DFT results

Calculations on an O atom (neighbours Ga at 1.92 Å (which has 4 O), Zn at 1.96 Å (4 O), Zn at 2.07 Å (4 O), Zn at 2.08 Å (4 O); 2.9 Å from the defect) at an O vacancy (charge +2; the missing O was bonded to 2 In and 2 Zn; nearest metals In at 2.4 Å, Zn at 2.4 Å, In at 2.4 Å, Zn at 2.5 Å and Zn at 3.2 Å) in amorphous InGaZnO4 quenched at 270 K/ps with HSE06 ΔSCF on r²SCAN geometries (remark: not checked against measurements; a learned potential made the glass; without the cell's charged background, about 0.2 eV higher per unit of positive charge) yield an O 1s chemical shift in binding energy, referenced to the average of all O sites in the defect-free film of 0.89 eV.

With PBEsol ΔSCF on r²SCAN+rVV10 geometries, we obtain for an O atom (bonded to Mo, and to Si of the surface) of intact adsorbed MoO2Cl2 on Si(100)-(2×1) with two F atoms per dimer, one at each end (adsorbed at a surface density of 0.85 × 10¹⁴ per cm²) (remark: not checked against measurements; a bond of the surface opens; less sure, as electrons probably drifted into a level that the hole pulls down) an O 1s binding energy minus that of O bonded to Mo in gaseous MoO2Cl2 of -1.54 eV.

Calculations on the O atom (of those within 4 Å) whose 1s level changes most at an O vacancy (charge +2) in amorphous In-Ga oxide (In:Ga = 1:1) with r²SCAN ΔSCF (remark: not checked against measurements; a learned potential made the glass; without the cell's charged background, about 0.2 eV higher per unit of positive charge; some sites include a lasting rearrangement of the glass) yield an avg. ΔBE(O 1s) (16 sites, vs. mean O BE of the defect-free film) of 0.30 eV, an O 1s binding energy minus its mean over O atoms in the defect-free film, lowest of 16 sites of -0.83 eV, a ΔBE(O 1s) relative to the O mean in the defect-free film (max of 16 sites) of 1.06 eV, a mean O 1s binding-energy shift of the 4 sites coordinated by 2 In and 1 Ga, referenced to the mean for O in the defect-free film of 0.27 eV and a mean O 1s binding-energy shift of the 6 sites coordinated by 1 In and 2 Ga, referenced to the mean for O in the defect-free film of 0.18 eV.

Calculations on an O atom (bonded to 1 Al at 1.75 Å, 1 Zr at 2.12 Å and 1 Hf at 2.13 Å; at the interface) in a stack of orthorhombic Hf0.5Zr0.5O2(100) slab supported on non-crystalline Al2O3 with HSE06 ΔSCF (remark: atoms' shifts narrowly missed their lab check; one small model of the interface; the alloy is an ordered stand-in) yield an O 1s binding energy shift with respect to the average peak position within the orthorhombic Hf0.5Zr0.5O2 of -0.08 eV.